Simulation summary

1. Al4 Cu1 Ir2 Pt1 (C222, No. 21): LDA formation energy from the elements -0.79 eV atom⁻¹
2. Pb1 Ta5 (Cmmm, No. 65): r²SCAN formation energy from the elements 0.13 eV atom⁻¹
3. BaMgAu2 (R-3m): PET-OMat-S (machine-learned potential) formation energy from the elements -0.68 eV atom⁻¹
4. Ge2 N2 O1 (Cc, No. 9): r²SCAN (remark: doubtful: two programs disagree under PBEsol) formation energy from the elements -0.62 eV atom⁻¹
5. Al1 Fe2 Ge1 (P4/mmm, No. 123): RPA@PBEsol (remark: doubtful: it includes the strain energy of another functional's geometry) formation energy from the elements -0.12 eV atom⁻¹
6. Pb7C3 (Imm2): LDA (remark: doubtful: it includes the strain energy of another functional's geometry) formation energy from the elements 1.04 eV atom⁻¹
7. Ge1 P1 V1 (P4/nmm, No. 129): LDA (remark: doubtful: it includes the strain energy of another functional's geometry) formation energy from the elements -0.38 eV atom⁻¹
8. Nb1 Rh2 Ti5 (P-4m2, No. 115): PET-OMAD-S (machine-learned potential) formation energy from the elements -0.43 eV atom⁻¹
9. Ca1 Sn1 Te2 (R-3m, No. 166): LDA (remark: doubtful: it includes the strain energy of another functional's geometry) formation energy from the elements -0.91 eV atom⁻¹
10. Al1 As4 B1 Ga1 In1 (Pm, No. 6): BLYP formation energy from the elements -0.20 eV atom⁻¹
11. Mg2SiTe3Se (Cm): GGA-PBEsol formation energy from the elements -0.54 eV atom⁻¹
12. ordered Hf0.75Zr0.25S2 (Pm, No. 6): rVV10 formation energy from the elements -1.69 eV atom⁻¹